Fe3 Nb2 Sn2 in R3m, #160 by MACE-MPA-0 (machine-learned potential) -> C44 71.92 GPa, ν (Hill average) 0.327, polycrystalline longitudinal sound velocity 5.778 km/s, transverse acoustic velocity v_T in polycrystalline form 2.931 km/s, elastic Debye temperature θ_D 390.9 K
Ca2 Cl2 Te1 in P3̄m1, #164 by GGA-PBEsol -> bulk elastic modulus 39 GPa